First-principles data

Q: What does DSH give for InSCl in R3m?
A: The calculated band-gap energy is 4.0 eV.